Task: estimate the ωB97M-V//r2SCAN+rVV10 with a CCSD(T) cluster correction result for the etch step (*O)(*Si)(*SiH)SiF + HF(g) → (*O)(*Si)SiF2 + *SiH2 (HF breaking the Si-Si dimer bond; O inserted in one of its back bonds) on Si(100) 2×1 with both atoms of every dimer bearing one H (cell area 1.18 nm²) (remark: r2SCAN+rVV10 missed its lab check on barriers).
Answer: activation barrier (from the adsorbed state) 1.81 eV, transition-state energy (relative to the separated reactants) 1.47 eV and reverse barrier 3.42 eV

Q: What does HSEsol give for Zn on the Sn site (Zn_{Sn}) in rutile SnO2 (P42/mnm) (energetically preferred configuration in each charge state) (remark: the supercell may bias an open shell's anisotropy; not checked against measurements)?
A: The slope of the formation energy with tensile biaxial strain in the (001) plane (charge -1, Fermi level at the valence band top) is -64 meV/% and the slope of the formation energy with tensile strain under uniaxial stress along [100] (charge -1, Fermi level at the valence band top) is -13 meV/%.

Q: What does DFT (PBEsol) give for the band of the antisymmetric C-H stretch of CH3 bonded to Si (6 modes per cell) at the reacting site after the step O-H* + SiMe3(NMe2) → O-SiMe3* + HNMe2 on hydroxylated m-HfO2(001) with 7.6 bridging OH/nm² (simulation cell of 1.1 nm²) (remark: not checked against measurements; the product may have lower forms)?
A: The infrared intensity (per cell, field normal to the surface) is 11 km/mol.

Task: estimate the r2SCAN+rVV10 result for the Ni interstitial (Ni_{i}) in 2H-WS2.
Answer: Bader charge of the Ni atom (defect charge +1) 0.48 e and Bader charge of the Ni atom (defect charge 0) 0.39 e